Q: What does r²SCAN give for Ru substituting for Cu at the coincidence interface of Al-terminated θ-CuAl2(001) with TiN(001) (most stable site, one solute atom per 0.72 nm², matched at 1:4 surface cells, rotated by 0°, TiN strained by 0.3% and 0.3%) (remark: an idealized interface, with no sites tried inside the TiN)?
A: The minimum Ru-Al distance from the solute is 2.44 Å, the minimum Ru-Cu distance from the solute is 2.59 Å, the minimum Ru-Ti distance from the solute is 3.28 Å, the net Bader charge of the Ru solute is -4.57 e and the Ru solute Voronoi volume is 12.8 Å^3.